Simulation summary

At the LAK on r2SCAN geometries level, an O atom (bonded to 1 Ga and 3 Zn; 3.39 Å from the defect) at interstitial H (charge -1; as H on metal; nearest metals Zn at 1.7 Å, In at 1.9 Å, Zn at 2.7 Å, In at 2.9 Å and Ga at 3.3 Å) in glassy InGaZnO4 (remark: such values missed their lab check; a learned potential made the glass; usually not the lowest form at this charge; includes a lasting rearrangement of the glass) shows a ¹⁷O NMR quadrupolar coupling parameter C_Q of -2.50 MHz.